Calculated properties

We ran ωB97M-V//ωB97X-D3(BJ) on gaseous CoCl2(C2H4) (name: dichloro(ethylene)cobalt) and found that its energy change of the anion on relaxation from the neutral geometry is -0.48 eV.
We ran r²SCAN on an O atom (bonded to 4 Zn; 2.95 Å from the defect) at interstitial H (charge -1; as H on metal; nearest metals Zn at 1.7 Å, Zn at 2.0 Å, Zn at 2.2 Å, Zn at 3.0 Å and Ga at 3.2 Å) in a-Ga-Zn-O (cation ratio Ga:Zn = 1:5) (remark: not checked against measurements; a learned potential made the glass; usually not the lowest form at this charge; without the cell's charged background, about 0.2 eV higher per unit of positive charge; with the core hole its sign may differ) and found that its O 1s binding energy shift without final-state effects, relative to the O average in the defect-free film is -0.37 eV and its ΔEB(O 1s, initial state) with respect to the same site in the defect-free cell is -0.18 eV.